Calculated properties

Crystal & System & Theory & Remark & Result \\
\hline
magnesium oxide (MgO) & substitutional Hf impurity at the Mg site (Hf$_\text{Mg}$), charge +2 & GGA-PBEsol & - & Hf self-force constant (same in all directions) 27.9 eV/Å² \\
m-hafnium oxide & substitutional Cr impurity at the Hf site (Cr$_\text{Hf}$), charge 0, spin 1, about C1 symmetry, nucleus: Cr with 6 O at 1.80 to 2.28 Å, part of the defect and with the most spin & HSE06 hybrid DFT & - & ∫(ρ↑ − ρ↓) dV over the atom's Voronoi cell 2.072 electrons; s-orbital spin population in the atom's PAW sphere 0.019 electrons; p-orbital spin population in the atom's PAW sphere 0.018 electrons; N$_d$↑ − N$_d$↓ in the atom's PAW sphere 2.043 electrons \\
aqueous half-reaction [Pd(OH)2(H2O)4]²⁺ + 2 e⁻ ⇌ [Pd(OH)2(H2O)2] + 2 H2O & - & LC-ωPBE-D3(BJ)/SMD//B3LYP-D4 with no outer waters and a literature proton hydration energy & the same calculation in ωB97M-V/SMD missed its lab check; the method's mean absolute error on like measurements is 0.44 V & standard electrode potential relative to the standard hydrogen electrode (SHE) 1.82 V \\
the aqueous equilibrium [SbCl(OH)2] + Cl⁻ + H⁺ ⇌ [SbCl2(OH)(H2O)] & - & ωB97M-V/SMD//B3LYP-D4 with 12 explicit outer waters & not checked against measurements, and ωB97M-V/SMD's mean absolute error on binding constants is 1.8 log units & log10 equilibrium constant (25 °C) 0.8; Δ$_r$G⦵(25 °C) -4.4 kJ/mol \\